- hydroxylated α-Al2O3(0001) surface with 15.3 bridging OH groups per nm², Al atom (in C3H8AlO2; bonded to 2 O, and to 3 O of the surface) of the adsorbed product of the step O-AlMe(OiPr)* + H2O → O-Al(OH)(OiPr)* + CH4 (earlier: AlMe2(OiPr) monomer binds at O-H and loses Me as CH4), coverage 0.73 per nm²: PBEsol ΔSCF on r2SCAN+rVV10 geometries (remark: its lab check passed, but had no case like this; its calibration, in a metal, may not carry over; the product may have lower forms) Al 2p3/2 BE (vs. E_vac of the adsorbate-free surface, one-point calibration to experiment) 77.54 eV